First-principles data

PBE gives K1 Mg1 P1 [P4/nmm] (-4.5% (110) biaxial strain) a min. optical phonon freq. at Γ (imag. as negative) of 98.44 cm^-1, a direction-averaged optical dielectric constant of 5.986 and a n∞ (orientational average) of 2.447.